Crystal & Symmetry & Theory & Result \\
\hline
rhombohedral KPd$_{2}$O$_{3}$ & R-3m & r2SCAN & average volume of potassium atoms by Bader partitioning 19.4 Å³; average volume of palladium atoms by Bader partitioning 17.0 Å³; average volume of oxygen atoms by Bader partitioning 12.8 Å³ \\
orthorhombic GaVO$_{3}$ & Cmcm & r2SCAN+U & largest local spin moment inside an integration sphere 1.58 μ_B \\